Computed values

An O atom (bonded to 3 In and 1 Ga; 2.88 Å from the defect) at an O vacancy holding one H (charge -1; as H on metal; the missing O was bonded to 3 Ga; nearest metals Ga at 1.9 Å, Ga at 2.4 Å, Ga at 2.5 Å, Ga at 2.7 Å and Zn at 3.4 Å) in a-InGaZnO4 cooled at a rate of 3 × 10¹² K/s was studied in DFT (r2SCAN) (remark: not checked against measurements; a learned potential made the glass; it may ionize in a larger cell; metals trap two of the electrons, and in HSE06 such forms are almost never as stable as charge +1; without the cell's charged background, about 0.2 eV higher per unit of positive charge; with the core hole its sign may differ), where its initial-state O 1s binding-energy shift (relative to its element's mean in the defect-free film) equals 0.71 eV and its initial-state O 1s binding-energy shift (relative to the same atom without the defect) equals -0.16 eV.